Computed values

When the indium arsenide–InAs0.125P0.875 heterointerface, (110) orientation, at the in-plane lattice constant of GaSb is calculated with HSE06 + SOC, the CBO (InAs0.125P0.875 relative to InAs) is 0.218 eV, the VBO (InAs relative to InAs0.125P0.875) is 0.230 eV, the calculated bandgap of InAs is 0.253 eV and the calculated bandgap of InAs0.125P0.875 is 0.701 eV.
We ran r2SCAN+rVV10 with HSE06 band edges on the hexagonal tantalum diboride (10-11)/hexagonal tungsten diselenide (0001) interface (remark: this method failed a lab check: a barrier's change between two metals on one substrate) and found that its Ec − EF at the interface is 0.46 eV and its EF − Ev at the interface is 0.95 eV.